Calculated properties

[r2SCAN+rVV10] Au2HgTe2 (space group C2/m): main component Vzz of the EFG tensor at Te = 26.8 ×10²¹ V/m², (Vxx − Vyy)/Vzz at the Te site = 0.74
[r²SCAN] PtScSi (space group P-62m): main component Vzz of the EFG tensor at Sc = -0.46 ×10²¹ V/m², (Vxx − Vyy)/Vzz at the Sc site = 0.64, absolute value of the nuclear quadrupole coupling constant of scandium = 2.46 MHz, frequency of the uppermost Sc NQR line = 0.505 MHz
[r2SCAN+rVV10] CdNa2GeS4 (space group I-4): main component Vzz of the EFG tensor at Cd = 6.09 ×10²¹ V/m², (Vxx − Vyy)/Vzz at the Cd site = 0.01, main component Vzz of the EFG tensor at Ge = 3.15 ×10²¹ V/m², (Vxx − Vyy)/Vzz at the Ge site = 0.00, absolute value of the nuclear quadrupole coupling constant of germanium = 14.9 MHz, frequency of the uppermost Ge NQR line = 2.49 MHz
[r2SCAN+rVV10] AgLaSrS3 (space group Pnma): main component Vzz of the EFG tensor at La = 2.07 ×10²¹ V/m², (Vxx − Vyy)/Vzz at the La site = 0.52, absolute value of the nuclear quadrupole coupling constant of lanthanum = 10.3 MHz, frequency of the uppermost La NQR line = 2.15 MHz
[r²SCAN] MgMn2Au4Al (space group P4/mmm): main component Vzz of the EFG tensor at Mg = -0.14 ×10²¹ V/m², (Vxx − Vyy)/Vzz at the Mg site = 0.00, absolute value of the nuclear quadrupole coupling constant of magnesium = 0.675 MHz, frequency of the uppermost Mg NQR line = 0.202 MHz, main component Vzz of the EFG tensor at Al = 0.28 ×10²¹ V/m², (Vxx − Vyy)/Vzz at the Al site = 0.00
[r²SCAN] Ga8Rh2Ni3 (space group Cmmm): main component Vzz of the EFG tensor at Rh = -1.10 ×10²¹ V/m², (Vxx − Vyy)/Vzz at the Rh site = 0.67
[r²SCAN] Zn4PdRh2 (space group I4/mmm): main component Vzz of the EFG tensor at Zn = 7.89 ×10²¹ V/m², (Vxx − Vyy)/Vzz at the Zn site = 0.28, absolute value of the nuclear quadrupole coupling constant of zinc = 23.3 MHz, frequency of the uppermost Zn NQR line = 6.88 MHz
[r²SCAN] SnY6As3S2 (space group C2/m): main component Vzz of the EFG tensor at Sn = 5.12 ×10²¹ V/m², (Vxx − Vyy)/Vzz at the Sn site = 0.46, main component Vzz of the EFG tensor at S = -0.78 ×10²¹ V/m², (Vxx − Vyy)/Vzz at the S site = 0.74, absolute value of the nuclear quadrupole coupling constant of sulfur = 1.30 MHz, frequency of the uppermost S NQR line = 0.707 MHz
[r²SCAN] BiRhY (space group Pnma): main component Vzz of the EFG tensor at Y = -2.17 ×10²¹ V/m², (Vxx − Vyy)/Vzz at the Y site = 0.34, main component Vzz of the EFG tensor at Rh = 3.42 ×10²¹ V/m², (Vxx − Vyy)/Vzz at the Rh site = 0.57, main component Vzz of the EFG tensor at Bi = 20.5 ×10²¹ V/m², (Vxx − Vyy)/Vzz at the Bi site = 0.16
[r²SCAN] In3La7N2 (space group Cmmm): main component Vzz of the EFG tensor at N = -0.55 ×10²¹ V/m², (Vxx − Vyy)/Vzz at the N site = 0.16, absolute value of the nuclear quadrupole coupling constant of nitrogen = 0.271 MHz, frequency of the uppermost N NQR line = 0.214 MHz
[r2SCAN+rVV10] Bi2Ba2Se5 (space group Ima2): main component Vzz of the EFG tensor at Ba = -5.04 ×10²¹ V/m², (Vxx − Vyy)/Vzz at the Ba site = 0.57, absolute value of the nuclear quadrupole coupling constant of barium = 28.8 MHz, frequency of the uppermost Ba NQR line = 15.1 MHz
[r²SCAN] InNi6Te2 (space group I4mm): main component Vzz of the EFG tensor at In = -1.63 ×10²¹ V/m², (Vxx − Vyy)/Vzz at the In site = 0.00, absolute value of the nuclear quadrupole coupling constant of indium = 30.5 MHz, frequency of the uppermost In NQR line = 5.09 MHz
[r²SCAN] Hf5Fe4Co (space group P4/mmm): main component Vzz of the EFG tensor at Co = 1.05 ×10²¹ V/m², (Vxx − Vyy)/Vzz at the Co site = 0.14, absolute value of the nuclear quadrupole coupling constant of cobalt = 10.7 MHz, frequency of the uppermost Co NQR line = 2.29 MHz
[r2SCAN+U+rVV10] Ge2WF8 (space group P-1): main component Vzz of the EFG tensor at Ge = -16.9 ×10²¹ V/m², (Vxx − Vyy)/Vzz at the Ge site = 0.40, absolute value of the nuclear quadrupole coupling constant of germanium = 80.1 MHz, frequency of the uppermost Ge NQR line = 13.2 MHz, main component Vzz of the EFG tensor at W = 19.3 ×10²¹ V/m², (Vxx − Vyy)/Vzz at the W site = 0.69
[r2SCAN+U] CrMgP2O7 (space group P-1): main component Vzz of the EFG tensor at Mg = 1.06 ×10²¹ V/m², (Vxx − Vyy)/Vzz at the Mg site = 0.24, absolute value of the nuclear quadrupole coupling constant of magnesium = 5.08 MHz, frequency of the uppermost Mg NQR line = 1.51 MHz, main component Vzz of the EFG tensor at Cr = -2.25 ×10²¹ V/m², (Vxx − Vyy)/Vzz at the Cr site = 0.65
[r²SCAN] Ag2Sr8Si (space group Cm): main component Vzz of the EFG tensor at Ag = -6.81 ×10²¹ V/m², (Vxx − Vyy)/Vzz at the Ag site = 0.91, main component Vzz of the EFG tensor at Si = 1.03 ×10²¹ V/m², (Vxx − Vyy)/Vzz at the Si site = 0.37
[r²SCAN] In6MgCa5 (space group Immm): main component Vzz of the EFG tensor at Mg = -0.48 ×10²¹ V/m², (Vxx − Vyy)/Vzz at the Mg site = 0.88, absolute value of the nuclear quadrupole coupling constant of magnesium = 2.30 MHz, frequency of the uppermost Mg NQR line = 0.621 MHz
[r2SCAN+U] AgCoSe2O8 (space group C2/m): main component Vzz of the EFG tensor at Se = -0.47 ×10²¹ V/m², (Vxx − Vyy)/Vzz at the Se site = 0.22
[r2SCAN+U] SnCrBiO6 (space group P42nm): main component Vzz of the EFG tensor at Bi = 13.2 ×10²¹ V/m², (Vxx − Vyy)/Vzz at the Bi site = 0.89, absolute value of the nuclear quadrupole coupling constant of bismuth = 134 MHz, frequency of the uppermost Bi NQR line = 20.9 MHz, main component Vzz of the EFG tensor at Cr = 1.25 ×10²¹ V/m², (Vxx − Vyy)/Vzz at the Cr site = 0.42
[r²SCAN] Sc2Pd4GaSn (space group R-3m): main component Vzz of the EFG tensor at Sc = 0.57 ×10²¹ V/m², (Vxx − Vyy)/Vzz at the Sc site = 0.00, absolute value of the nuclear quadrupole coupling constant of scandium = 3.02 MHz, frequency of the uppermost Sc NQR line = 0.647 MHz, main component Vzz of the EFG tensor at Ga = -1.44 ×10²¹ V/m², (Vxx − Vyy)/Vzz at the Ga site = 0.00
[r2SCAN+U+rVV10] Cs2SrMnCl6 (space group Fm-3m): main component Vzz of the EFG tensor at Cs = 0.00 ×10²¹ V/m², main component Vzz of the EFG tensor at Sr = 0.00 ×10²¹ V/m², main component Vzz of the EFG tensor at Mn = 0.00 ×10²¹ V/m², main component Vzz of the EFG tensor at Cl = 5.57 ×10²¹ V/m², (Vxx − Vyy)/Vzz at the Cl site = 0.00, absolute value of the nuclear quadrupole coupling constant of chlorine = 11.0 MHz
[r²SCAN] Sr2SiO4 (space group P21/m): main component Vzz of the EFG tensor at Si = -0.53 ×10²¹ V/m², (Vxx − Vyy)/Vzz at the Si site = 0.89
[r²SCAN] PdVHf2 (space group P4/mmm): main component Vzz of the EFG tensor at Hf = 3.50 ×10²¹ V/m², (Vxx − Vyy)/Vzz at the Hf site = 0.33, absolute value of the nuclear quadrupole coupling constant of hafnium = 285 MHz, frequency of the uppermost Hf NQR line = 60.5 MHz, main component Vzz of the EFG tensor at V = 3.86 ×10²¹ V/m², (Vxx − Vyy)/Vzz at the V site = 0.05
[r2SCAN+rVV10] LiRbI2Br6 (space group P1): main component Vzz of the EFG tensor at Rb = 1.46 ×10²¹ V/m², (Vxx − Vyy)/Vzz at the Rb site = 0.74, absolute value of the nuclear quadrupole coupling constant of rubidium = 4.73 MHz, frequency of the uppermost Rb NQR line = 2.57 MHz, main component Vzz of the EFG tensor at Li = -0.09 ×10²¹ V/m², (Vxx − Vyy)/Vzz at the Li site = 0.49